Computed values

| compound | space group | system | measured | method | result |
|---|---|---|---|---|---|
| SrAgZn$_{2}$In | Imm2 | - | - | OFR2 | calculated bandgap energy 0.0 eV |
| wurtzite AlN | P63mc | -1% uniaxial strain along [0001] | AlN (P63mc): thermal conductivity 2.5 W/(cm K), or 250 W/(m K) (single crystal, 300 K, grown by sublimation); unstrained AlN (2H, P63mc): thermal conductivity 2.85 W/(cm K); unstrained AlN (P63mc): thermal conductivity 180 W/(m K) (ceramic, sintered) | r2SCAN | lowest q = 0 optical phonon frequency ν$_{opt}$ (minus sign if imaginary) 252.3 cm⁻¹; lattice thermal conductivity (κ$_{xx}$ + κ$_{yy}$ + κ$_{zz}$)/3 at room temperature 341.2 W/(m·K); 300 K lattice thermal conductivity (LTC) transverse to the c axis 352.6 W/(m·K); κ$_{L}$,c(300 K) 318.5 W/(m·K); average κ$_{L}$ at room temperature (isotopically pure) 341.6 W/(m·K) |
| Hf$_{2}$SnSb$_{3}$ | P-4m2 | - | - | N12 | calculated bandgap energy 0.0 eV |
| Bi$_{4}$As$_{2}$TeSe$_{3}$ | Cm | - | - | BEEF-vdW | volume per atom 31 A^3/atom |